DFT results

Al$_2$Ga$_2$TiO$_8$ in C2/m / r²SCAN+rVV10 / heat of formation: -2.9 eV per atom
BaGa$_2$Ge$_2$ in I4/mmm / LDA / heat of formation: -0.4 eV per atom
Ga$_2$Al$_3$N$_3$P$_2$ in R3m / r²SCAN+SOC / heat of formation: -0.7 eV per atom
Ga$_2$BiSbS$_4$ in P2 / BEEF-vdW / heat of formation: -0.4 eV per atom
Nb$_3$AlC in Pm$\bar{3}$m / OFR2 / heat of formation: -0.2 eV per atom
IrSF in P3m1 / PBEsol+D3(BJ)-ATM+SOC / heat of formation: -0.8 eV per atom
TiV$_2$C$_2$ in R$\bar{3}$m / SG4 / heat of formation: -0.7 eV per atom
MgAgAl in Cmcm / PET-OMAD-S (machine-learned potential) / heat of formation: -0.1 eV per atom
MoIr2Cu in P4/mmm / HSE06 / heat of formation: -0.1 eV per atom
MoRh$_2$ in P6$_3$/mmc / r2SCAN / heat of formation: -0.1 eV per atom
Ba$_3$CaZn$_4$Ge$_4$ in C2/m / PBEsol / heat of formation: -0.5 eV per atom
InRhPdZn in F-43m / RPA@r²SCAN / heat of formation: -0.6 eV per atom
Sc$_4$RuIr$_3$ in I4/mmm / HSE06 (remark: doubtful: it includes the strain energy of another functional's geometry) / heat of formation: -1.1 eV per atom
SiGe in P-6m2 / WC / heat of formation: 0.0 eV per atom
La$_6$Al$_3$ZnCd$_2$ in Cmmm / r2SCAN / heat of formation: -0.4 eV per atom
Al$_2$Sn$_2$Se$_3$S in Fmm2 / LDA / heat of formation: -0.7 eV per atom